DFT results

near-interface Ga dangling bond with three N back-bonds at SiO2 on both polar faces of Al0.25Ga0.75N, 0.6 Å into the Al0.25Ga0.75N from interface 1, the metal face, (0001), of Al0.25Ga0.75N against SiO2, total charge 0, reaction: Ga• + HCl → Ga-Cl + H by r2SCAN+rVV10 (remark: one path at one site in one model; the released atom ends up bonded, not free; an end point may not be fully relaxed; may include a change elsewhere in the stack; more than one step, with one saddle converged; the path dips below its start; not checked against measurements) → forward energy barrier 0.37 eV
B(ads) on the Ta (110) facet, 1.6 boron atoms per square nanometre, energetically most favourable site by RPBE on rescaled rev-vdW-DF2 geometries (remark: the same calculation in rev-vdW-DF2 missed its lab check on pure metals) → Ead of B with μ_B = E(BH3) − (3/2) E(H2) (gas-phase molecules, negative if exothermic) -0.98 eV
bixbyite In2O3 [Ia-3], P on In's site, on the 24d site with 6 O neighbours at a mean 2.19 Å by DD-RSH-CAM (remark: a further charge may be stable) → most positive thermodynamically stable charge state 2 e, lowest charge state that is stable 0.00 e
wurtzite aluminum nitride [P63mc, #186], Tc_Al, global-minimum configuration found for each charge state by DD-r2SCAN (remark: not checked against measurements) → lowest principal value of the defect elastic dipole, q = +1, Fermi energy at the valence-band maximum (expansion positive) 3.7 eV, intermediate principal value of the force dipole tensor (elastic dipole, positive for dilation of the crystal) in the +1 charge state, EF at the valence band top 5.4 eV, largest elastic dipole eigenvalue at charge +1, Fermi energy at the valence-band maximum (positive if the lattice expands) 6.8 eV
silicon carbide (SiC) [P63mc, #186], boron substituting for silicon at a (0001) quadruple Shockley-type stacking fault, (4,4) in Zhdanov notation,, polytype 4H, Zhdanov numbers along the outward normal of the Si face, net charge -1 by r2SCAN (VASP) (remark: not checked against measurements; uncertain by about 0.01 eV from the potential step across the fault) → segregation energy (on the site nearest the fault plane, negative if bound, from the bulk's hexagonal site, from the side of the polar fault on which the guest's energy is lower) 0.130 eV, segregation energy (on the lowest site near the fault, negative if bound, from the bulk's hexagonal site, from the side of the polar fault on which the guest's energy is lower) 0.106 eV
the gas-phase ligand exchange TiBr4 + SiH3N(CH3)2 → Ti(N(CH3)2)Br3 + SiH3Br by PW6B95-D3(BJ)//ωB97X-D3(BJ) (remark: not checked against measurements) → ΔrH(298 K) -8.6 kJ/mol
pair of neutral Sc and In atoms in vacuum, zero of energy at infinitely separated atoms, lowest electronic state obtained by scalar-relativistic Hartree-Fock (remark: not checked against measurements) → interatomic potential energy U(r) at r = 0.3 Å 6943.8 eV, interatomic potential energy U(r) at r = 0.35 Å 4678.7 eV, interatomic potential energy U(r) at r = 0.4 Å 3283.6 eV, interatomic potential energy U(r) at r = 0.45 Å 2379.5 eV, interatomic potential energy U(r) at r = 0.5 Å 1774.7 eV, interatomic potential energy U(r) at r = 0.6 Å 1021.7 eV
gaseous N,N'-diisopropylformamidine (HiPr-fmd), C atom (bonded to H, N and 2 C; C-N 1.45 Å, C-C 1.52 to 1.53 Å), free gas-phase molecule by RPBE ΔSCF on r2SCAN+rVV10 geometries → C 1s BE (vs. E_vac, one-point calibration to experiment) 290.84 eV, C 1s binding energy shift relative to C bonded to 4 H in gas-phase CH4 0.00 eV
exit-channel complex of the gas-phase MoO2Cl2 + AlH(CH3)2 → MoH(O)2Cl + Al(CH3)2Cl ligand exchange, S = 0 by ωB97M-V//ωB97X-D3(BJ) (remark: not checked against measurements) → H − H(separated reactants) at 298 K -158.1 kJ/mol
BaAg [Pnma, #62], crystal structure from r²SCAN, cell edges b, c, a in order of increasing length by LAK + Boltzmann transport with a constant relaxation time (remark: the same calculation in r2SCAN missed its lab check on Hall coefficients for a constant mean free path; the mean Hall coefficient's sign depends on the scattering that is assumed) → low-field ordinary Hall constant at 295 K for a field applied along the a direction (positive if hole-like) 4.05 ×10⁻¹⁰ m³/C, normal Hall coefficient at 295 K (low field along b, negative for n-type conduction) -11.0 ×10⁻¹⁰ m³/C, RH (ordinary, B → 0, B ∥ c, T = 295 K, negative if electron-like) 6.42 ×10⁻¹⁰ m³/C, low-field ordinary Hall constant at 295 K, averaged over field directions (positive if hole-like) -0.177 ×10⁻¹⁰ m³/C
single GeSe sheet adopting the SnS crystal structure, εxx = εyy = -2%, geometry optimized from a polar structure by r2SCAN+rVV10 (remark: not checked against measurements) → shortest Ge-Se bond distance (Ge coordination number 5) 2.53 Å, maximum Ge-Se distance for Ge with 5 neighbors 3.34 Å
tetragonal hafnium dioxide, In_Hf by DD-RSH-CAM (remark: this charge state isn't settled) → d_min(In–O), q = +1 2.09 Å, Δr(In) from the lattice site, q = +1 0.05 Å, d_min(In–O), q = -1 2.10 Å, Δr(In) from the lattice site, q = -1 0.01 Å, d_min(In–O), q = -3 2.49 Å, Δr(In) from the lattice site, q = -3 0.00 Å
Ni_3 cluster adsorbed on the α-cristobalite SiO2(101) surface at a coverage of 4.9 single silanols/nm², lowest-energy non-flat-lying structure by r2SCAN+rVV10 → minimum Ni–Ni distance within the cluster 2.14 Å, shortest adsorbate–O(surface) distance 1.97 Å, Bader net charge on the supported cluster (positive = electron-deficient) 0.11 e, total Hirshfeld spin moment of the cluster 2.1 μB, cluster adhesion energy referenced to the unrelaxed gas-phase cluster in its supported shape (positive means bound) 1.92 eV
intermediate structure of antiparallel bilayer PtSe2 halfway between its AbC-AcB and AbC-BaC states, at 2 GPa vertical pressure, sites listed from the bottom up, capitals for anions by DFT (LDA) (remark: not checked against measurements) → relative energy (enthalpy) vs. AbC AcB stacking 56.39 meV per unit cell, vdW gap d_vdW (atomic plane to atomic plane) 2.610 Å
β-Si3N4(0001) with 6.0 NH2 and 6.0 NH per nm², band of the N-H stretch of weakly hydrogen-bonded NH bonded to two Si (one mode per cell) at the reacting site before the step N-H* + Hf(NEtMe)4 → N-Hf(NEtMe)3* + HNEtMe, 1.5 nm² cell by DFT-PBEsol (remark: not checked against measurements) → IR intensity per cell with the field normal to the surface 18 km/mol
amorphous In-Ga-Zn-O (In:Ga:Zn = 1:1:2), In atom (bonded to 5 O; to 6 O without the defect; 3.92 Å from the defect) at interstitial H (charge -1; as H on metal; nearest metals Ga at 1.6 Å, Zn at 2.1 Å, Zn at 3.0 Å, In at 3.2 Å and Zn at 3.3 Å) by DFT-r2SCAN (remark: not checked against measurements; a learned potential made the glass; usually not the lowest form at this charge; includes a lasting rearrangement of the glass; without the cell's charged background, about 0.2 eV higher per unit of positive charge; with the core hole its sign may differ) → initial-state In 1s core-level binding energy shift relative to the In average in the defect-free film 0.27 eV, initial-state In 1s core-level shift (CLS) from the same atom's binding energy in the pristine structure 0.54 eV
germanium-doped InAs (F-43m) with a dopant concentration of 6.6×10²⁰ atoms/cm³ (3.7% of the arsenic replaced), non-SOC calculation, ordered array of charge-neutral dopants, undoped r2SCAN+rVV10 cell parameters by DFT-r2SCAN (remark: not checked against measurements) → distance of EF below the VB edge 0.200 eV, distance of the Fermi level below the bottom of the conduction band 0.273 eV
La dopant on the Hf site at the 180° (010) domain wall in orthorhombic Pca2_1 Hf0.5Zr0.5O2, with the tetragonal pattern kept and the polar layers in register, cations ordered in planes that alternate along c, at -2% biaxial strain across the polar axis, charge -1, defect at (0, 0, 0) of the non-polar parent's cell, one defect per 53 Å² of wall, wall moving with oxygen staying in its cation tetrahedron by r2SCAN on r2SCAN+rVV10 geometries (remark: not checked against measurements) → energy barrier for moving the defect-free domain wall over the same wall area 0.078 eV
polar orthorhombic (Pca21) Hf0.5Zr0.5O2 with Sr on 3.12% of the cation sites and compensating vacancies on 1.56% of the O sites, (001) thin film under +1% epitaxial strain, equal biaxial, one Zr16Hf15SrO63 SQS supercell, single-domain, Cartesian 1 along the longest lattice vector of the polar cell, 3 along +P with fluorite as the zero of polarization by DFT (LDA) (remark: not checked against measurements) → piezoelectric modulus e33 -1.84 C/m², piezoelectric modulus e31 -1.46 C/m², piezoelectric modulus e32 -1.64 C/m², piezoelectric modulus e15 -0.26 C/m², piezoelectric modulus e24 0.60 C/m²
gas-phase oxidative addition Ru(PhEt) + NH3 → RuH(PhEt)(NH2), PhEt: ethylbenzene by ωB97M-V//ωB97X-D3(BJ) (ωB97X-V for some structures) → Eckart tunneling coefficient at the highest-lying TS of the triplet channel at 100 °C 2.4, Eckart tunneling coefficient at the highest-lying TS of the triplet channel at 200 °C 1.7, Eckart tunneling coefficient at the highest-lying TS of the triplet channel at 300 °C 1.5, Eckart tunneling coefficient at the highest-lying TS of the triplet channel at 400 °C 1.3
atomic Br adsorbed on Si0.5Ge0.5(100)-(2×1), with one H on each dimer atom, surface coverage 0.82 /nm² by r2SCAN+rVV10 (remark: not checked against measurements; one random arrangement of the alloy; a bond of the surface opens) → electronic adsorption energy ΔE_ads, exothermic negative -1.70 eV, binding energy relative to ½ Br2 (negative = more stable than ½ Br2) -0.54 eV
the aqueous conversion of [SbF(OH)2(H2O)] (seesaw, singlet) to [SbF(OH)2] (trigonal pyramidal, singlet), balanced by liquid water by ωB97M-V/SMD//B3LYP-D4 with 12 explicit outer waters and a learned potential's vibrations (remark: not checked against measurements; unsure by about 10 kJ/mol) → ΔG°(25 °C) 2.0 kJ/mol
Cl atom transfer from adsorbed Al(CH3)2BrCl to the Al-terminated Al3Ta(110) surface, leaving Al(CH3)2Br* by r2SCAN+rVV10//rev-vdW-DF2 (remark: this method puts whole depositions too far uphill) → reaction energy at infinite separation of the adsorbed species -0.32 eV
gallium(III) phosphide (GaP) [F-43m, #216], carbon on a gallium site at an antiphase domain boundary lying on (110), after in-plane rigid-body translation from the ideal configuration, in the +1 charge state by r2SCAN (VASP) → QTAIM charge of C in the site adjacent to the fault plane -1.1 e, d_min(C–P) at the site closest to the fault plane 1.958 Å, distance of the C atom from its nominal position when occupying the site nearest the fault plane 0.09 Å, QTAIM charge of C at a site remote from the fault -1.0 e, shortest C–P bond length far from the fault 1.977 Å, distance of the C atom from its ideal site in the bulk-like region far from the fault 0.02 Å